First-principles data

[HISS] beta-Ga2O3 (space group C2/m), C on O's site next to interstitial H, on the O site with 3 Ga neighbours at a mean 1.91 Å, net spin 0 μB at charge +1 and 1 μB at charge 0, in a metastable form at charge +1 (remark: a lower electronic state was found; one charge is never the lowest (negative U); one vibration describes it poorly; from an extrapolated curve; such barriers missed their lab check, and real ones can be far lower): classical electron-capture energy barrier from the crossing of the configuration-coordinate curves, initial charge +1 = 1.15 eV, activation barrier for capture of an electron at charge +1, Marcus model = 0.16 eV